crystal, system, theory, Si(central)–Ge(leaving) Wiberg index, intrinsic atomic orbital partial charge on the central silicon atom [e], intrinsic atomic orbital (IAO) charge of the departing germanium [e]
the second transition state in the aqueous oxidation of the Si-Ge bond of SiH2(GeH3)-GeH3 (a cluster model of SiGe) by H2O2 with F⁻, "3 further explicit waters, etchant at 1 mol/L, its parts already together, multistep oxidation; at this point: Ge-O forms, Si-Ge breaks, O-O breaks and H transfer", ωB97M-V/SMD//B3LYP-D4, 0.61, 0.64, 0.07
first intermediate in the aqueous cleavage of the Si-Ge bond of SiH(OH)2-GeH3 (a cluster model of SiGe) by water, "3 further explicit waters, in pure water, associative path; at this point: adduct", ωB97M-V/SMD//B3LYP-D4, 0.89, 1.27, 0.12